DFT results

Crystal & Symmetry & Case & Theory & Remark & Result \\
\hline
Na2CdGeO4 & I-4 & - & mBEEF & - & reciprocal of the direction-averaged inverse hole effective mass 3.090 m0 \\
Hf3Fe & Cmcm & - & r²SCAN & - & mass density 12.89 g cm⁻³; unit cell dimension a 3.218 Å; unit-cell parameter c 8.754 Å; mean separation ⟨d⟩ between hafnium and its 2 closest neighbors 2.559 Å \\
(100)-oriented SrCrMn2F8 surface & Cmmm & 3.5-Å-thick slab & r²SCAN+rVV10 & not the ground state & workfunction 3.89 eV \\
FeNiAl2 & P4/mmm & substitutional Cu on the Ni site, substituted fraction x = 1/8 & vdW-DF3-opt1 & - & mean density of states in a window of roughly ±0.4 eV centred on EF 0.591 states/eV per atom \\